Simulation summary

GGA-PBEsol gives LiRhF₄ (Cmmm) (+2.4% [010] uniaxial strain) a strain energy of 0.570 meV/atom and a σ (uniaxial, tension positive) of 0.625 GPa.